Simulation summary

| formula | case | method | remark | thermodynamic charge transition level ε(+1/0) referenced to the GaAs valence band maximum [eV] |
|---|---|---|---|---|
| Ga dangling bond (backed by two As and one O) with Mg in place of the Ga near the interface of Al2O3 on Ga-terminated GaAs(001) | 0.7 Å into the GaAs from interface 1, the upper cation-terminated (001) face of GaAs against Al2O3 | HSE | one site in one model; one charge is only metastable; the defect moves or rebonds away from this site; this method missed its lab check | -0.21 |